Q: What does BEEF-vdW on rev-vdW-DF2 geometries give for an ordered monolayer of the phosphonic acid C18H39O3P (R-PO(OH)2 → RPO3* + H2, R = octadecyl) on clean Cu(111) (molecules packed at 4.55 per nm², 1 to a cell) (remark: this kind of calculation missed its lab check; such changes were mostly too negative)?
A: The change in work function on coating is -0.92 eV.